compound, space group, functional, remark, heat of formation [eV/atom], expt.
Ti2VMo2, R-3m, MS0, doubtful: it includes the strain energy of another functional's geometry, -0.07, -
Cs2Te, Fm-3m, RPA@r²SCAN, -, -1.24, Cs2Te (Pnma): formation enthalpy -361.42 kJ/mol (solution calorimetry)
CsCP, R3m, HSE06, -, 0.51, -
Ti3N, P6_322, PBEsol, -, -1.08, -
CsBaHgSb, F-43m, r²SCAN, -, -0.73, -
InAt3, C2/m, PET-MAD-S 1.6+D3(BJ) (machine-learned potential), -, -0.64, -
TiNb3B4, Cm, optB88-vdW, doubtful: it includes the strain energy of another functional's geometry, -0.79, -
GaAs, -, LDA, doubtful: it includes the strain energy of another functional's geometry, -0.33, "formation enthalpy -17 kcal/mol, or -0.369 eV/atom (298 K)"
ZrAuHg4, P6/mmm, PBEsol, -, -0.07, -
PtCl2Br2, P2/m, HSE06+D3(BJ), doubtful, -0.51, -
Ag3IrAu2, P4/mmm, r²SCAN+rVV10+SOC, doubtful: it includes the strain energy of another functional's geometry, 0.15, -
TaNiTi2, P4/mmm, PBEsol, -, -0.18, -
NiIn2, Fm-3m, LDA, -, -0.20, -
WV3C4, Amm2, PBEsol, -, 0.21, -
KInSi, P-6m2, RPA@r²SCAN, -, -0.02, -
CdZnS2, P3m1, r²SCAN, -, -0.85, -
Ra3Sr3S2O4, P-1, mBEEF, doubtful: it includes the strain energy of another functional's geometry, -2.50, -
thortveitite-type Mn2As2O7, -, r²SCAN, not the ground state, -1.65, -
Al3GaS2Te4, P1, optB88-vdW, doubtful: it includes the strain energy of another functional's geometry, -0.66, -
Pb3MgS2Se2, R3m, LDA, -, -0.85, -
fluorite TiO2, Fm-3m, HSE06, -, -2.90, TiO2 (phase not stated): formation enthalpy -940 kJ/mol (298 K)
Cs2NaWF6, Fm-3m, PET-MAD-S 1.6 (machine-learned potential), -, -2.64, -
Sr2CaZr3N6, C2/m, HSE06, -, -1.46, -
BaCdBiF, P4/nmm, r²SCAN, -, -1.94, -